Computed values

Q: What does r2SCAN+rVV10 give for one CH4 molecule in amorphous SiO2 of ordinary density, built by bond switching (at one cell's lowest site, centred 3.07 Å from the nearest atom of the undisturbed glass, closest contact H to O 2.56 Å) (remark: not checked against measurements; the glass is a bond-switching model)?
A: The E(host + dissolved gas) − E(host) − E(free gas) is -0.31 eV and the zero-point vibrational energy (ZPVE) correction to the solution energy is 0.06 eV.